First-principles data

Formula & System & Theory & Remark & Attacked-La Bader charge [e] & Bader charge of the leaving oxygen [e] \\
\hline
amorphous La2Si2O7 network & reaction La-O + CH3OH → La-OCH3 + H-O of one molecule with one La-O bond, at one 2.64 Å bond picked as typical, with the attacked La bonded to 8 O, and the leaving O to 1 Si and 3 La at angles of 94°, 98° and 113° to the bond, before the molecule comes & r2SCAN+rVV10 & a learned potential made the glass & 2.22 & -1.56 \\